Calculated properties

Q: What does r2SCAN give for protactinium niobium sulfide (Pa3NbS4) (R-3m)?
A: The modulus of rigidity is 35 GPa and the Young modulus is 94 GPa.